compound  symmetry  theory  largest atomic moment [μB]  magnetisation [T]  size of the spin polarisation at Fermi level [%]  lead of parallel spins over the best other order [meV per magnetic atom]
CoNi4GeTe2  R-3m  r²SCAN  1.46  0.00  0.00  -19